{"formula": "Sr2HfO4", "sg": "P4_2/ncm, no. 138", "xc": "PBE0, of the electrons alone, at long wavelengths", "birefringence": 0.004, "refractive index": 1.888}
{"formula": "La2O2Te", "sg": "I4/mmm, no. 139", "xc": "r2SCAN, of the electrons alone, at long wavelengths", "birefringence": 0.188, "refractive index": 2.486}